| compound | space group | case | theory | remark | result |
|---|---|---|---|---|---|
| SrPdPt₂O₆ | Cmmm, No. 65 | +4.5% biaxial strain in the (100) plane | r2SCAN | - | density of states within about 0.2 eV of the Fermi energy 0.251 states/eV per atom; strain energy Es 45.52 meV/atom; ⟨σ∥⟩ (tension positive) 12.16 GPa |
| Ti₂TaNbGe₂ | P4̄m2, No. 115 | - | PET-MAD-S 1.6 (machine-learned potential) | - | lowest ω_opt(Γ) (< 0 if imaginary) 108.7 cm^-1 |
| La₃ZnSn₂ | P4/mmm, No. 123 | - | PET-MAD-S 1.6 (machine-learned potential) | - | compression modulus 47 GPa |
| MgPt₅P | P4/mmm, No. 123 | - | OFR2 | - | calculated band gap 0.0 eV |
| As2S2Se | Pnnm | - | PET-OMat-S (machine-learned potential) | - | heat of formation 0.0 eV atom⁻¹ |
| Hg₂Pb₂TeSe₃ | Fmm2, No. 42 | - | r2SCAN | - | cell volume per atom 36 A^3/atom |
| Ta2NbN3 | P-62c | - | PBEsol+DMFT | - | largest long-lived d-shell local moment in the paramagnetic state 0.000 μ_B; maximum short-time (τ = 0) d-shell moment 1.569 μ_B; QP mass enhancement 1.024 |
| TiAu₂ | I4/mmm, No. 139 | -1.2% biaxial strain in the (100) plane | PBEsol+DMFT | - | largest long-lived d-shell local moment in the paramagnetic state 0.406 μ_B; maximum short-time (τ = 0) d-shell moment 1.685 μ_B; QP mass enhancement 1.481 |
| Tl₂TiBr₆ | C2/m, No. 12 | - | HSE06 | - | average nearest-neighbor distance at the 6-coordinate Ti site 2.505 Å |
| RbLi₂SeCl | I4mm, No. 107 | - | RS-DDH | - | calculated band gap 4.9 eV |
| Mg₂Bi₂S₄BrCl | Cm, No. 8 | - | PBEsol | - | hole eff. mass (directional harmonic avg.) 1.062 m0; Hill shear modulus 25.37 GPa; Hill-averaged Young's modulus 63.48 GPa; isotropic Poisson ratio (VRH) 0.251; longitudinal sound velocity vl (polycrystalline) 3.836 km s⁻¹ |
| AlLaNi₂As₂ | P3̄m1, No. 164 | - | PBEsol | without LO-TO splitting | highest phonon wavenumber at q = 0 (without LO–TO splitting) 284 cm^-1 |